First-principles data

Compound  Space group  Case  Method  Remark  Formation energy with Fermi level in mid gap [eV]  Most stable charge with Fermi level in mid gap [e]
Mg1 Se2 Zn1  P-4m2  Ca at the Mg position, chemically ordered alloy, elemental reservoirs (Δμi = 0 for all species)  rev-vdW-DF2 with HSE06 band edges  not checked against measurements  -0.48  0.00